| Crystal | Symmetry | Case | Theory | Remark | Net magnetic moment [μB per atom] | lab value |
|---|---|---|---|---|---|---|
| Ni2 Pt7 | #162 | (11-20)-plane biaxial strain: +1.6% | HSE12s | - | 0.63 | - |
| Ag2 In1 Ti3 | #123 | - | PBEsol | doubtful | 0.17 | - |
| Ir4Co | I4/m | - | AM05 | - | 0.28 | - |
| B2 FeV | - | (001)-plane biaxial strain: -1% | rSCAN | doubtful | 0.39 | unstrained FeV (CuZn type, Pm-3m): saturation moment per atom = 0.49 μB (0 K, ordered state) |
| B2 cobalt monosilicide | - | - | WC | - | 0.26 | - |
| Ag1 Al3 Fe2 | #123 | - | HSE06 | - | 0.19 | - |
| Ruddlesden-Popper Sr3Fe2O6 | I4/mmm | +1.5% shear strain between [001] and [110] | HSE06 | not the ground state | 0.91 | - |
| F2 Li1 Mn3 S4 | #164 | uniaxial [11-20] strain of -2% | PBEsol+SOC | - | 1.19 | - |
| Zr2VFe3 | R-3m | at 16 GPa | LDA | doubtful: it relaxed to a cell whose proportions differ from the given one's by over 8% | 0.05 | - |
| PtNi2Co3 | P4/mmm | on the lattice of PtNi2Al3 | HSE06 | doubtful: the run may have ended in a false, metastable or unconverged electronic or spin state | 1.40 | - |
| monoclinic wolframite-type copper tungstate | - | (010)-plane biaxial strain: +1% | LDA | not the ground state | 0.14 | - |
| Pd3 V1 | #221 | (111)-plane biaxial strain: +2.4% | PBEsol | not the ground state | 0.31 | - |
| AgNi2AlO4 | I-42m | on the lattice of AgZn2AlO4 | r2SCAN | - | 0.50 | - |
| Co2 Fe1 | #15 | uniaxial [010] strain of +1.2% | vdW-DF2 | - | 1.88 | - |
| Co1 Fe1 Ge4 Mn2 Y2 | #21 | - | PBEsol | - | 0.54 | - |
| Ca1 Cu1 F6 | #148 | (0001)-plane biaxial strain: +1.6% | r²SCAN+D3(BJ)-ATM | - | 0.12 | - |